First-principles data

1. CuGa2PS2 (space group I-4m2), +3% uniaxial strain along [001]: r²SCAN mh* (harmonic average over directions) 0.406 mₑ, E_strained − E_unstrained 4.242 meV atom⁻¹, uniaxial normal stress (compression negative) 2.404 GPa
2. wurtzite BeO (space group P63mc): MS1 mh* (harmonic average over directions) 1.007 mₑ
3. Ga₂AlB₂N₅ (space group R3m), P = 3 GPa: GGA-PBEsol mh* (harmonic average over directions) 0.720 mₑ
4. Al₂PSb (space group I4̄2d), -2.4% [100] uniaxial strain: MS1 mh* (harmonic average over directions) 0.334 mₑ
5. Fr₄K₂ICl₅ (space group P3̄m1): SCAN+rVV10 mh* (harmonic average over directions) 1.845 mₑ
6. zinc-blende CdSe (space group F-43m), +2.25% uniaxial strain along [111], other dimensions held: GLLB-SC mh* (harmonic average over directions) 0.243 mₑ; vs measured: unstrained CdSe (P63mc): hole mass 0.6 m_e
7. Si₄AsN₃O₂ (space group Cc), ordered, space group P1, 31% unlike pairs: r²SCAN mh* (harmonic average over directions) 2.007 mₑ, total energy with respect to the P1 configuration with 54% unlike-atom pairs -62.75 meV atom⁻¹
8. sodium gold zirconium telluride (NaAu₃ZrTe₄) (space group P4̄2m), biaxial ε∥ = -1.2%, (100) plane: r²SCAN mh* (harmonic average over directions) 0.562 mₑ, E_strained − E_unstrained 1.686 meV atom⁻¹, average in-plane stress (tensile positive) -0.742 GPa
9. C₇H₈N₄Te (space group P2₁): r2SCAN+D3(BJ) (remark: doubtful: the cell isn't fully relaxed) mh* (harmonic average over directions) 4.758 mₑ
10. MgCu2SiSSe3 (space group P1), P1 order with 50% unlike pairs: GGA-PBEsol mh* (harmonic average over directions) 0.362 mₑ, G_Hill 25.06 GPa, VRH Young's modulus 67.20 GPa, highest phonon frequency at q = 0 for the cell used in the calculation 468.0 cm^-1, total energy with respect to the Cm configuration with 67% unlike-atom pairs 16.77 meV atom⁻¹, Hill-averaged Poisson ratio 0.341
11. hafnium tin selenide (HfSn₄Se₁₀) (space group P3̄m1), biaxial ε∥ = +0.5%, (0001) plane: LDA mh* (harmonic average over directions) 0.687 mₑ
12. CS2 (space group P42/mnm), +1.5% biaxial strain in the (001) plane: vdW-DF (remark: doubtful) mh* (harmonic average over directions) 1.065 mₑ
13. BaSrNb4O12 (space group P2/m), -1.2% biaxial strain in the (100) plane: r²SCAN (remark: doubtful) mh* (harmonic average over directions) 1.809 mₑ
14. Ag₂SiSe₂S (space group Cmc2₁): r2SCAN+rVV10 mh* (harmonic average over directions) 0.909 mₑ
15. In₂S₃ (indium sulphide) (space group Cc), -3% [010] uniaxial strain: r²SCAN mh* (harmonic average over directions) 1.062 mₑ, E_strained − E_unstrained 1.834 meV atom⁻¹, uniaxial normal stress (compression negative) -0.685 GPa
16. Hg₃Pb₂S₂Te₃ (space group Cm), in the unit cell of Cd₂Hg₃S₂Te₃: GGA-PBEsol (remark: doubtful: the gap is so narrow that the bands may be inverted) mh* (harmonic average over directions) 0.277 mₑ